First-principles data

Formula & Space group & System & Functional & Result & measured \\
\hline
intermetallic Co$_{3}$Pd & P6$_{3}$/mmc & - & DFT (r2SCAN) & largest site-resolved magnetic moment 2.05 μB; saturation magnetic polarisation J$_{s}$ 1.46 T; unsigned degree of spin polarisation at E$_{F}$ 38 %; energetic preference for ferromagnetism over the lowest-lying alternative ordering 95 meV per magnetic atom & - \\
zinc chromium fluoride (ZnCrF$_{5}$) & C2/c & - & r2SCAN+U & enthalpy of formation -2.8 eV/atom & - \\
wurtsalt ZnZrN$_{2}$ & P3m1 & - & DFT (r2SCAN) & rigidity modulus 89 GPa; elastic modulus (E) 231 GPa & - \\
Y$_{2}$(SeO$_{3}$)$_{2}$(SeO$_{4}$) & C2/c & (31$\bar{1}$) surface plane & DFT (r2SCAN) & surface energy per unit area 0.4 J/m2 & - \\
19H-SiC & - & - & hybrid DFT (HSE06) & computed direct gap E$_{g}$^dir 4.11 eV & SiC (3C, F-43m): smallest direct gap 6.0 eV (298 K) \\
WC-type ZrSe & P$\bar{6}$m2 & - & DFT (r2SCAN) & rigidity modulus 77.7 GPa; elastic modulus (E) 193 GPa & - \\
ordered Sr$_{0.25}$Ca$_{0.75}$O & Pm$\bar{3}$m & - & r2SCANh & computed E$_{g}$ 4.8 eV & - \\
Sb$_{4}$SiS$_{8}$ & F$\bar{4}$3m & - & hybrid DFT (HSE06) & computed E$_{g}$ 1.6 eV & - \\